We ran rev-vdW-DF2 on scission of surface-bound CH3OH into surface-bound CH3 and OH on Rh(211) (remark: this method missed its lab check; a lower path, on which other bonds change too, may exist) and found that its reaction barrier measured from the adsorbed reactant is 1.37 eV and its transition-state energy relative to the gas-phase reactant is 0.55 eV.

We ran RPBE//rev-vdW-DF2 on CH3CH2CH2CH2* dissociation to CH3CH2CH2CH* + H* at the (110) surface of molybdenum and found that its reaction barrier measured from the adsorbed reactant is 0.63 eV.

When the reaction NHNH* → 2 NH* on Ir(211) is calculated with r2SCAN+rVV10//rev-vdW-DF2 (remark: the same calculation in rev-vdW-DF2 missed its lab check), the reaction barrier measured from the adsorbed reactant is 0.97 eV and the transition-state energy relative to the gas-phase reactant is -2.32 eV.

When RuO(C2H5)F3* dissociation to RuO(C2H4)F3* + H* at the (0001) surface of ruthenium is calculated with r2SCAN+rVV10//rev-vdW-DF2 (remark: the same calculation in rev-vdW-DF2 missed its lab check), the reaction barrier measured from the adsorbed reactant is 0.80 eV.

When the fragmentation of adsorbed SiH3SiH into SiH3 and SiH adspecies on Si-terminated t-MoSi2(112) is calculated with RPBE//rev-vdW-DF2, the reaction barrier measured from the adsorbed reactant is 0.66 eV.

We ran RPBE//rev-vdW-DF2 on the reaction Co(CO)(NO)* → Co(CO)* + NO* on Co/Si-terminated CoSi2(110) and found that its reaction barrier measured from the adsorbed reactant is 0.08 eV.

When breakdown of CCN already adsorbed on Al-terminated Al3Ti(110) into CN* and adsorbed C is calculated with r2SCAN+rVV10//rev-vdW-DF2 (remark: the same calculation in rev-vdW-DF2 missed its lab check; a much lower path may exist), the reaction barrier measured from the adsorbed reactant is 2.17 eV.

When the reaction SiH2Cl2* → SiH2Cl* + Cl* on Si/Ti-terminated C54-TiSi2(131) (axes a < b < c) is calculated with r2SCAN+rVV10//rev-vdW-DF2 (remark: the same calculation in rev-vdW-DF2 missed its lab check; it probably has a faster way to split), the reaction barrier measured from the adsorbed reactant is 0.44 eV and the transition-state energy relative to the gas-phase reactant is -1.22 eV.

When the reaction Si(CH3)3(N(C(CH3)(NCH3))(CH3))* → Si(CH3)2(N(C(CH3)(NCH3))(CH3))* + CH3* on Cu(111) is calculated with RPBE//rev-vdW-DF2 (remark: the reactant is unbound in this method, so this means little), the reaction barrier measured from the adsorbed reactant is 2.29 eV.

When splitting of chemisorbed CH2NH into adsorbed CH2N and a hydrogen adatom on Al-terminated RuAl(100) is calculated with RPBE//rev-vdW-DF2, the reaction barrier measured from the adsorbed reactant is 1.71 eV and the transition-state energy relative to the gas-phase reactant is 0.53 eV.